We ran a mean-field microkinetic model on rev-vdW-DF2 (worse than guessing on published processes) on thermal ABC-type ALD of WSi$_2$ (A = WCl$_6$, B = SiH$_4$, C = H$_2$) on Si-terminated tetragonal WSi$_2$(112) (doses: 10 Pa for 2 s then 100 Pa for 10 s then 100 Pa for 10 s, with 5 s purges) (remark: this model missed its lab check; some by-products' volatility is assumed; whether it grows is reversed if a metal atom can join or leave the film with one halogen; saturation is unsure, as dense layers rebuild the surface; by-products leave only because the model's crowding weakens their binding; self-limited growth; the amount may depend on the film's assumed reach) and found that its net Si deposition per ALD cycle at 400 °C is 5.5 atoms/nm² and its net W deposition per ALD cycle at 400 °C is 2.8 atoms/nm².
When thermal ALD of TiSi2 on Si-terminated C54-TiSi2(111) from TiBr4, then SiH4 (doses: 10 Pa for 2 s then 100 Pa for 10 s, with 5 s purges) is calculated with a mean-field microkinetic model on rev-vdW-DF2 (worse than guessing on published processes) (remark: this model missed its lab check; some by-products' volatility is assumed; saturation is unsure, as dense layers rebuild the surface; self-limited growth), the net Si deposition per ALD cycle at 400 °C is 4.7 atoms/nm² and the net Ti deposition per ALD cycle at 400 °C is 2.3 atoms/nm².